DFT results

At the HSE06+D3 level, Bi₃SbSeTe₅ (Pm) (under biaxial strain of -0.5% in the (001) plane) shows a calculated E_g (direct) of 0.620 eV, a strain-induced change in total energy of 0.391 meV per atom and an avg. in-plane stress (+ = tension) of -0.372 GPa.

At the HSE06 level, LiLa2AgO2S2 (P-4m2) shows a calculated E_g (direct) of 3.373 eV.

At the evGW0@r2SCAN level, SiGe (P6̄m2) (under biaxial strain of -1.5% in the (101̄0) plane) shows a calculated E_g (direct) of 1.326 eV.

At the MN12-SX level, GeSi11 (P31m) shows a calculated E_g (direct) of 1.310 eV.

According to RS-DDH, KScTe2 (P63/mmc) has a calculated E_g (direct) of 2.153 eV.

At the TASK level, Ca₃WO₆ (P2₁/c) (ε = +2.4% along [100], all other strain components zero) shows a calculated E_g (direct) of 4.314 eV.

At the DD-r2SCANH level, LuAlH6 (R-3m) (at 6 GPa) shows a calculated E_g (direct) of 4.031 eV.

According to PBEsol, HfZr₃S₈ (P4̄m2) has a calculated E_g (direct) of 0.749 eV.